Computed values

Crystal & Space group & System & Theory & Remark & Result \\
\hline
1L-SnSe$_2$ on polar 1L-In$_2$Te$_3$ (α-In$_2$Se$_3$ type) & - & commensurate 2×2/√3×√3 heterobilayer, twist angle 30°, strain applied to the polar layer, whose dipole points away from SnSe$_2$ on its 6-fold coordinated face & r2SCAN+rVV10 & not checked against measurements & valence band maximum relative to the vacuum above (at 0.50 of the way from Γ to K in the supercell's folded zone) -5.971 eV; VBM weight on layer 1 from the bottom 100 %; VBM weight on layer 2 from the bottom 0.00 %; conduction band minimum at the supercell Γ point relative to the vacuum level above -5.269 eV; proportion of the conduction-band-edge state localised in layer 1 from the bottom 1 %; proportion of the conduction-band-edge state localised in layer 2 from the bottom 99 % \\
4H-SiC & P63mc & Mg on Si's site next to Ti on Si's site, 4H polytype, charge 0, C1 symmetry, local vibrational mode: the 2nd highest of 4, mostly of atoms other than the defect's Mg, in a phonon gap & RPBE at r2SCAN's lattice & its lab check passed, but had no case like this; the ground state's spin is unsure & harmonic frequency 656 cm⁻¹ \\